Calculated properties

Q: What does PBEsol give for Pt2FeCo (space group Imm2)?
A: The net magnetization is 1.4 μB/atom.